## PdPt<sub>3</sub>Ge<sub>2</sub>Si<sub>2</sub> (Pm)
PET-MAD-S 1.6 (machine-learned potential) results
bulk modulus: 152 GPa

## MgZn<sub>3</sub>Sn<sub>2</sub>O<sub>8</sub> (R-3m)
MACE-MPA-0 (machine-learned potential) results
bulk modulus: 152 GPa

## Mg<sub>2</sub>CdZnO<sub>4</sub> (P3m1)
DFT-PBEsol results
bulk modulus: 118 GPa

## Ti4Pt4SiGe3 (P-43m)
DFT-PBEsol results
bulk modulus: 170 GPa

## InGaSe2 (R3m)
DFT (LDA) results
bulk modulus: 34 GPa

## PdAu<sub>2</sub>Ag (P2/m)
EAM (force field) results
bulk modulus: 162 GPa

## ordered PbSe<sub>0.25</sub>S<sub>0.75</sub> (Pm-3m)
DFT (r2SCAN) results
bulk modulus: 56 GPa

## InAl<sub>2</sub>P<sub>3</sub> (P3m1)
DFT-PBEsol results
bulk modulus: 79 GPa

## BiSbSeS<sub>2</sub> (R3m)
PET-OMat-S+D3(BJ) (machine-learned potential) results
bulk modulus: 35 GPa

## ordered Cd<sub>0.5</sub>Zn<sub>0.5</sub>O (Cmmm)
DFT (LDA) results
bulk modulus: 128 GPa

## Ti<sub>3</sub>CN<sub>2</sub> (P-3m1)
DFT-PBE results
bulk modulus: 267 GPa

## Cd4ZnSe5 (Cm)
PET-OMAD-S (machine-learned potential) results
bulk modulus: 53 GPa

## Na<sub>4</sub>MoWO<sub>8</sub> (F-43m)
PET-OMat-S (machine-learned potential) results
bulk modulus: 52 GPa

## Al<sub>4</sub>PAsSb<sub>2</sub> (R3m)
MACE-MPA-0 (machine-learned potential) results
bulk modulus: 66 GPa

## PbGeBr<sub>2</sub>I<sub>2</sub> (P2/m)
rVV10 results
bulk modulus: 19 GPa

## TiWAgCu<sub>2</sub> (I4mm)
PET-OMat-S (machine-learned potential) results
bulk modulus: 144 GPa